Computed values

## NaBiSe2 (sodium bismuth selenide) (P41212, no. 92)
r²SCAN results
volumetric mass density: 5.93 g/cm3
formation energy with respect to competing phases: 27 meV per atom
experimental value: NaBiSe2 (NaCl type, disordered cations, Fm-3m): density 6.4 g/cm³ (powder, pycnometer)

## MgZn17P4Se4S8 (P-42m)
r2SCAN+rVV10 results
volumetric mass density: 4.54 g/cm3
cohesive energy per atom: 3.08 eV per atom

## Nb-Mo-Al compound Nb2Mo2Al (R-3m, no. 166)
r²SCAN results
volumetric mass density: 8.12 g/cm3
formation energy with respect to competing phases: 100 meV per atom
cohesive energy per atom: 5.68 eV per atom
electronic density of states at the Fermi level N(E_F): 0.83 per eV per atom

## BiCuCl4 (P21/c)
r²SCAN results
volumetric mass density: 4.13 g/cm3
formation energy with respect to competing phases: 22 meV per atom
cohesive energy per atom: 2.84 eV per atom

## CoNi3Ge4 (Pmn21)
r²SCAN results
volumetric mass density: 8.30 g/cm3
cohesive energy per atom: 4.50 eV per atom
electronic density of states at the Fermi level N(E_F): 0.319 per eV per atom

## Ga7GeTcSi7O28 (P1, no. 1)
r²SCAN results
volumetric mass density: 4.38 g/cm3
formation energy with respect to competing phases: 74 meV per atom
cohesive energy per atom: 5.64 eV per atom

## PbPtTe (P213)
r²SCAN results
volumetric mass density: 11.85 g/cm3
formation energy with respect to competing phases: -15 meV per atom
cohesive energy per atom: 4.01 eV per atom
electronic density of states at the Fermi level N(E_F): 0.19 per eV per atom

## Na3AgSn2S6 (sodium silver tin sulfide) (C2/m, no. 12)
r2SCAN+rVV10 results
volumetric mass density: 4.09 g/cm3
formation energy with respect to competing phases: 9 meV per atom
cohesive energy per atom: 3.52 eV per atom

## Hf2Si2SbSe (P4/nmm)
r²SCAN results
volumetric mass density: 8.97 g/cm3
formation energy with respect to competing phases: 28 meV per atom
cohesive energy per atom: 5.33 eV per atom
electronic density of states at the Fermi level N(E_F): 0.25 per eV per atom

## AgPd2Te6 (silver palladium telluride) (R-3, no. 148)
r2SCAN+rVV10 results
volumetric mass density: 8.00 g/cm3
formation energy with respect to competing phases: 19 meV per atom
cohesive energy per atom: 3.24 eV per atom
electronic density of states at the Fermi level N(E_F): 0.54 per eV per atom

## Fe3CoAs8 (iron cobalt arsenide) (P2/m, no. 10)
r²SCAN results
volumetric mass density: 7.50 g/cm3
formation energy with respect to competing phases: 1 meV per atom
cohesive energy per atom: 3.65 eV per atom
electronic density of states at the Fermi level N(E_F): 0.11 per eV per atom

## Hf2O3Te (Pcca, no. 54)
r2SCAN+rVV10 results
volumetric mass density: 9.72 g/cm3
formation energy with respect to competing phases: 62 meV per atom
cohesive energy per atom: 7.15 eV per atom

## Rh-Ti-Al compound Rh2TiAl (I4/mmm, no. 139)
r²SCAN results
volumetric mass density: 8.31 g/cm3
formation energy with respect to competing phases: -62 meV per atom
cohesive energy per atom: 5.87 eV per atom
electronic density of states at the Fermi level N(E_F): 0.31 per eV per atom

## InAlS2 (indium aluminum sulfide) (C2/c, no. 15)
r2SCAN+rVV10 results
volumetric mass density: 3.48 g/cm3
formation energy with respect to competing phases: 80 meV per atom
cohesive energy per atom: 4.07 eV per atom

## LaTa3N6 (lanthanum tantalum nitride) (P21/m, no. 11)
r²SCAN results
volumetric mass density: 10.65 g/cm3
formation energy with respect to competing phases: 75 meV per atom
cohesive energy per atom: 6.97 eV per atom

## Ca14NaB5N15 (P4, no. 75)
r²SCAN results
volumetric mass density: 2.78 g/cm3
formation energy with respect to competing phases: 13 meV per atom
cohesive energy per atom: 5.01 eV per atom
electronic density of states at the Fermi level N(E_F): 0.12 per eV per atom